phosphophyllite (Zn2Fe(PO4)2·4H2O) / r2SCAN+U / bulk modulus B 57 GPa
Hf4Ti3Nb in Pmm2, orthorhombic / r2SCAN meta-GGA / ε1 at 633 nm -2.5 / imaginary part of the dielectric function at 633 nm 29